Crystal  Symmetry  System  Theory  Result
Hf3Ge2  P4/mbm  -  DFT-PBEsol  density of states within about 0.4 eV of the Fermi energy 0.645 states/eV per atom
WRuCu2Al6  Amm2  neutral tungsten-on-copper antisite (W(Cu)) (14-fold site), cell size N_atoms = 30  optB86b-vdW  density of states within about 0.4 eV of the Fermi energy 0.412 states/eV per atom
HfRh2Zn  P4/mmm  neutral hafnium-site vacancy (V(Hf)), cell size N_atoms = 32  rev-vdW-DF2  density of states within about 0.4 eV of the Fermi energy 0.325 states/eV per atom
VWPd4  P4/mmm  -  DFT-r2SCAN  density of states within about 0.4 eV of the Fermi energy 0.824 states/eV per atom
Pd7ZnAs2Te2  I4/mmm  neutral palladium-site vacancy (V(Pd)) (10-fold site), cell size N_atoms = 24  DFT-HSE06  density of states within about 0.4 eV of the Fermi energy 0.335 states/eV per atom
Mn3Fe8Si5  Pm-3m  substitutional germanium on the silicon site (Ge(Si)) (site 3 of 3), Ge doping level: 10%  DFT-PBEsol  density of states within about 0.4 eV of the Fermi energy 0.677 states/eV per atom; spin polarisation in the vicinity of the Fermi level 79.16 %; cell spin magnetic moment 18 μB; largest atomic spin magnetic moment 2.522 μB
Sn3Ge4Si5  Cm  neutral germanium-site vacancy (V(Ge)) (site 3 of 4), cell size N_atoms = 24  r2SCAN+SOC  density of states within about 0.4 eV of the Fermi energy 0.183 states/eV per atom
Fe5Al8  I-43m  -  DFT-PBEsol  density of states within about 0.4 eV of the Fermi energy 0.536 states/eV per atom; spin polarisation in the vicinity of the Fermi level -49.71 %; largest atomic spin magnetic moment 1.821 μB
Sc3SiS2  Immm  neutral interstitial hydrogen (H(i)), cell size N_atoms = 30  AM05  density of states within about 0.4 eV of the Fermi energy 0.342 states/eV per atom
ZrTi4Se10  P-3m1  -  DFT (LDA)  density of states within about 0.4 eV of the Fermi energy 0.389 states/eV per atom
SrScSb  I4/mmm  substitutional hafnium on the scandium site (Hf(Sc)), 1-in-10 replacement  DFT-r2SCAN  density of states within about 0.4 eV of the Fermi energy 0.985 states/eV per atom
Fe2CoSnN  P4/mmm  neutral iron-site vacancy (V(Fe)), cell size N_atoms = 30  SOGGA11  density of states within about 0.4 eV of the Fermi energy 0.994 states/eV per atom; spin polarisation in the vicinity of the Fermi level -8.78 %; cell spin magnetic moment 14.49 μB; largest atomic spin magnetic moment 1.308 μB
Pt5Al3  Pbam  substitutional silver on the platinum site (Ag(Pt)) (next to 5 Al and 7 Pt), 1-in-20 replacement  DFT-HSE06  density of states within about 0.4 eV of the Fermi energy 0.247 states/eV per atom
IrPdNi4Ge4Si2  I4mm  -  DFT-r2SCAN  density of states within about 0.4 eV of the Fermi energy 0.452 states/eV per atom; shear modulus (VRH average) 53.56 GPa; Young's modulus (Voigt–Reuss–Hill average) 144.3 GPa; formation energy referenced to the P4mm phases of PdNi2Ge2Si and IrNi2Ge2Si -3.893 meV atom⁻¹; ν (Hill average) 0.347; polycrystalline longitudinal sound velocity 5.088 km s⁻¹
TiNbO4  Pmma  neutral niobium-site vacancy (V(Nb)), cell size N_atoms = 24  r2SCAN+D3(BJ)-ATM  density of states within about 0.4 eV of the Fermi energy 0.105 states/eV per atom; spin polarisation in the vicinity of the Fermi level -99.17 %; cell spin magnetic moment 1 μB; largest atomic spin magnetic moment 0.384 μB
Ni3Ti-type TiPt3  -  substitutional bismuth on the titanium site (Bi(Ti)) (site 2 of 2), 1-in-12 replacement  DFT-r2SCAN  density of states within about 0.4 eV of the Fermi energy 0.524 states/eV per atom